formula, system, functional, remark, result
bare Ru(0001), "reaction Ru(tmm)(CO)3 → C7H5O3Ru* + H* (by C-H scission; Ru(tmm)(CO)3 = tricarbonyl(trimethylenemethane)ruthenium) at a full inhibitor layer of butylamine (bound by BuNH2 → C4H10N* + ½ H2; 2.5 per nm²), 1.57 nm² cell, gas at 10 Pa", transition-state theory on rev-vdW-DF2//r2SCAN+rVV10, "not checked against measurements; the inhibitors move aside, over an unknown barrier; with estimated vibrations", "Arrhenius parameter Ea for the rate constant from the adsorbed state at 250 °C 0.38 eV; log10 k_fwd (k_fwd in s⁻¹, adsorbed reactant) at 250 °C 8.8; log10(k_rev/s⁻¹) at 250 °C 9.0; lg of the reactive collision probability at the surface at 250 °C -4.8"
additional O atom in a-Ta₅₀Si₂₀N₃₀, "in one cell, at the most stable site, with nearby atoms Ta 2.04, Ta 2.12, Ta 2.13, Ta 2.16 Å away, without zero-point energy", PBEsol on rescaled r2SCAN geometries, not checked against measurements; a learned potential made the glass, "solution energy Es per dissolved atom at the energetically preferred site, from O₂ gas (spin S = 1) -3.37 eV"
O interstitial in 5:1:6 (In:Ga:Zn) amorphous In-Ga-Zn oxide, -, r²SCAN, "a learned potential made the glass; not checked against measurements, and a related check on crystals missed", standard deviation among sites of the thermodynamic charge transition level (0/-2) 0.15 eV; standard deviation over sites of the (0/-2) transition level above the valence band maximum 0.13 eV
"H-covered Si(001)-2×1, strained by +1.5% in its plane", "neutral C atom on Si's site, 2.44 nm² cell", r2SCAN+rVV10, -, mean distance from carbon in the sixth atomic layer to its bonded host neighbours 2.02 Å; mean length of the C atom's bonds to the host (in the ninth atomic layer) 2.03 Å